[r²SCAN+U] Mg9MnO10 (Cmmm, no. 65): formation enthalpy = -2.93 eV per atom
[DFT-HSE06] Li2GaBS4 (I-4): formation enthalpy = -1.01 eV per atom
[DFT-r2SCAN] SrLa2O4 (I-42d): formation enthalpy = -3.42 eV per atom
[DFT-r2SCAN] KCuZnTiSe3S (Ama2, no. 40): formation enthalpy = -1.08 eV per atom
[r²SCAN+rVV10] RbTlIn2Te4 (P4/mcc, no. 124): formation enthalpy = -0.68 eV per atom
[DFT-HSE06] LaWN3 (lanthanum tungsten nitride) (C2/c, no. 15): formation enthalpy = -1.01 eV per atom
[r²SCAN+rVV10] MoTe2O7 (P21/c, no. 14): formation enthalpy = -1.51 eV per atom
[DFT-HSE06] AgAlSnSe4 (I-4): formation enthalpy = -0.61 eV per atom
[DFT-r2SCAN] Tl2Zn3Mo6O16 (R-3m, no. 166): formation enthalpy = -1.87 eV per atom
[DFT-r2SCAN] ZrTi2O6 (Pbcn): formation enthalpy = -3.46 eV per atom
[HSE06+D3] GaAlSb2 (I-42d, no. 122): formation enthalpy = -0.18 eV per atom
[DFT-r2SCAN] La3TbAu2As4 (R-3m, no. 166): formation enthalpy = -1.41 eV per atom
[DFT-r2SCAN] Cu3Mg2AsO6 (C2/m, no. 12): formation enthalpy = -1.65 eV per atom
[r²SCAN+rVV10] V3O2Te4 (C2/m, no. 12): formation enthalpy = -1.10 eV per atom
[DFT-PBEsol] SmZrN2 (R-3m, no. 166): formation enthalpy = -1.76 eV per atom
[r²SCAN+rVV10] Ba5Ru2O9Cl2 (P63/mmc, no. 194): formation enthalpy = -2.46 eV per atom
[r²SCAN+rVV10] KHf4Cu2Si4P2Se2F (I4/mmm, no. 139): formation enthalpy = -1.13 eV per atom
[DFT-r2SCAN] ThPt63 (Fm-3m, no. 225): formation enthalpy = -0.05 eV per atom
[DFT-r2SCAN] HoPt3 (Pm-3m, no. 221): formation enthalpy = -1.14 eV per atom
[DFT-r2SCAN] KBiO3 (P-31c): formation enthalpy = -1.28 eV per atom
[DFT-r2SCAN] CuIn4Nb5O20 (P-1, no. 2): formation enthalpy = -2.36 eV per atom
[DFT-r2SCAN] Hf2Ti5Al13 (P4/mmm, no. 123): formation enthalpy = -0.40 eV per atom
[DFT-r2SCAN] Na3Er4Pd24AuO32 (Im-3, no. 204): formation enthalpy = -1.21 eV per atom
[DFT-r2SCAN] Hf7TeO16 (C2): formation enthalpy = -3.42 eV per atom